Computed values

Within RPBE + transition-state theory with a kT/h prefactor, oxygen vacancy near the interface of silicon (001) with SiO2 (0.1 Å into the Si from interface 1, total charge 0, reaction: Si-Si + HCl → Si-Cl + H-Si) (remark: one path at one site in one model; not checked against measurements) is found to have a log10 of the zero-point-corrected forward rate per second (at 125 °C) of -0.9, a log10 of the zero-point-corrected forward rate per second (at 400 °C) of 5.0, a log10 of the zero-point-corrected reverse rate per second (at 125 °C) of 7.6 and a log10 of the zero-point-corrected reverse rate per second (at 400 °C) of 10.0.
an oxygen vacancy close to the interface between SiO2 and the polar faces of 4H-SiC (model 3) (0.6 Å into the amorphous SiO2 from interface 1, the Si face, (0001), of 4H-SiC against SiO2, total charge 0, reaction: Si-Si + H2 → Si-H + H-Si) was studied in HSE06 + transition-state theory with a kT/h prefactor (remark: one path at one site in one model; not checked against measurements), where its log10 of the zero-point-corrected forward rate per second (at 125 °C) equals -21.3, its log10 of the zero-point-corrected forward rate per second (at 400 °C) equals -7.1, its log10 of the zero-point-corrected reverse rate per second (at 125 °C) equals -2.2 and its log10 of the zero-point-corrected reverse rate per second (at 400 °C) equals 4.2.
vacant O site near the boundary between non-crystalline HfO2 and non-crystalline SiO2 (0.6 Å into the amorphous HfO2 from interface 2, total charge 0, reaction: the O vacancy + H2 → 2 H on its cations) was studied in r2SCAN+rVV10 + transition-state theory with a kT/h prefactor (remark: one path at one site in one model; not checked against measurements), where its log10 of the zero-point-corrected forward rate per second (at 125 °C) equals 8.2, its log10 of the zero-point-corrected forward rate per second (at 400 °C) equals 10.4, its log10 of the zero-point-corrected reverse rate per second (at 125 °C) equals -12.9 and its log10 of the zero-point-corrected reverse rate per second (at 400 °C) equals -2.1.
an N dangling bond (backed by three Ga) near the interface of SiO2 on the polar faces of GaN (0.9 Å into the GaN from interface 2, the N face, (000-1), of GaN against SiO2, total charge 0, reaction: N-H + H′2 → N-H′ + HH′) was studied in HISS + transition-state theory with a kT/h prefactor (remark: one path at one site in one model; an end point may not be fully relaxed; not checked against measurements), where its log10 of the zero-point-corrected forward rate per second (at 125 °C) equals -20.1, its log10 of the zero-point-corrected forward rate per second (at 400 °C) equals -6.4, its log10 of the zero-point-corrected reverse rate per second (at 125 °C) equals -20.1 and its log10 of the zero-point-corrected reverse rate per second (at 400 °C) equals -6.4.
Within r2SCAN + transition-state theory with a kT/h prefactor, a regular Si-O bond near the interface of HfO2 on Si(001) (0.4 Å into the Si from interface 1, the upper (001) face of Si against HfO2, total charge 0, reaction: Si-O + H2 → Si-H + H-O) (remark: one path at one site in one model; not checked against measurements) is found to have a log10 of the zero-point-corrected forward rate per second (at 125 °C) of -14.5 and a log10 of the zero-point-corrected forward rate per second (at 400 °C) of -3.1.
oxygen vacancy near the interface of silicon (001) with HfSiO4 (2.7 Å into the amorphous HfSiO4 from interface 1, the upper (001) face of Si against HfSiO4, total charge 0, reaction: the O vacancy + H2 → 2 H on its cations) was studied in RPBE + transition-state theory with a kT/h prefactor (remark: one path at one site in one model; not checked against measurements), where its log10 of the zero-point-corrected forward rate per second (at 125 °C) equals 4.1 and its log10 of the zero-point-corrected forward rate per second (at 400 °C) equals 8.0.
Within r2SCAN+rVV10 + transition-state theory with a kT/h prefactor, a normally bonded Ge-Ge pair close to the interface in GeO2-on-Ge(001) model 2 (0.0 Å into the Ge from interface 1, total charge 0, reaction: Ge-Ge + HF → Ge-F + H-Ge) (remark: one path at one site in one model; may include a change elsewhere in the stack; not checked against measurements) is found to have a log10 of the zero-point-corrected forward rate per second (at 125 °C) of -8.1 and a log10 of the zero-point-corrected forward rate per second (at 400 °C) of 0.7.
Within HSE06 + transition-state theory with a kT/h prefactor, a regular O atom near the interface of SiO2 on Si0.75Ge0.25(001) strained to Si (0.3 Å into the Si0.75Ge0.25 from interface 1, total charge +1, reaction: H in a bond of the channel → H on the interface's O) (remark: one path at one site in one model; more than one step, with one saddle converged; not checked against measurements) is found to have a log10 of the zero-point-corrected forward rate per second (at 125 °C) of -7.2, a log10 of the zero-point-corrected forward rate per second (at 400 °C) of 1.3, a log10 of the zero-point-corrected reverse rate per second (at 125 °C) of -4.0 and a log10 of the zero-point-corrected reverse rate per second (at 400 °C) of 3.2.
a regular Ga-O bond near the interface of amorphous SiO2 on β-Ga2O3(-201) (0.0 Å into the β-Ga2O3 from interface 1, total charge 0, reaction: Ga-O + HCl → Ga-Cl + H-O) was studied in HISS + transition-state theory with a kT/h prefactor (remark: one path at one site in one model; the bonds that change differ from those named; not checked against measurements), where its log10 of the zero-point-corrected forward rate per second (at 125 °C) equals -4.8, its log10 of the zero-point-corrected forward rate per second (at 400 °C) equals 2.7, its log10 of the zero-point-corrected reverse rate per second (at 125 °C) equals -6.8 and its log10 of the zero-point-corrected reverse rate per second (at 400 °C) equals 1.5.
Within RPBE + transition-state theory with a kT/h prefactor, a Si dangling bond (backed by three O) near the interface of SiO2 on Si0.5Ge0.5(001) strained to Si (3.6 Å into the amorphous SiO2 from interface 2, total charge 0, reaction: Si-Cl + H2O → Si-OH + HCl) (remark: one path at one site in one model; the reactants have a lower arrangement; not checked against measurements) is found to have a log10 of the zero-point-corrected forward rate per second (at 125 °C) of 0.5 and a log10 of the zero-point-corrected forward rate per second (at 400 °C) of 5.8.
an N dangling bond (backed by three Ga) near the interface of HfO2 on GaN(0001) (1.2 Å into the GaN from interface 2, the N face, (000-1), of GaN against HfO2, total charge 0, reaction: N-H → bare N + H on a nearby anion) was studied in r2SCAN + transition-state theory with a kT/h prefactor (remark: one path at one site in one model; not checked against measurements), where its log10 of the zero-point-corrected forward rate per second (at 125 °C) equals -9.6, its log10 of the zero-point-corrected forward rate per second (at 400 °C) equals -0.2, its log10 of the zero-point-corrected reverse rate per second (at 125 °C) equals 9.3 and its log10 of the zero-point-corrected reverse rate per second (at 400 °C) equals 11.0.
Within r2SCAN+rVV10 + transition-state theory with a kT/h prefactor, an O vacancy near the a-SiO2/monolayer-MoS2 interface (8.0 Å into the amorphous SiO2 from interface 1, total charge 0, reaction: Si-Si + H2O → Si-OH + H-Si) (remark: one path at one site in one model; may include a change elsewhere in the stack; not checked against measurements) is found to have a log10 of the zero-point-corrected forward rate per second (at 125 °C) of 2.2, a log10 of the zero-point-corrected forward rate per second (at 400 °C) of 6.8, a log10 of the zero-point-corrected reverse rate per second (at 125 °C) of -25.1 and a log10 of the zero-point-corrected reverse rate per second (at 400 °C) of -9.3.